a shorted capacitor of polar (Pca21) ZrO2 (001) between Si-ended WSi2(001) electrodes, 8 cation planes thick, tetragonal WSi2 strained to fit the film, abrupt single-domain model, polarization counted from cubic fluorite, polarized from bottom to top, with one O moved from the film's outermost layer into the electrode at the top interface, one per 53 Å², neutral cell
functional: r²SCAN+rVV10
remark: not checked against measurements
defect-induced Bader electron gain of the bottom electrode's own atoms: 0.15
ΔN$_{e}$ (Bader, defect to top electrode's own atoms): -1.16
Bader charge of the displaced O: -1.59 e
depth of the moved O inside the electrode, from its first metal plane: 2.11 angstrom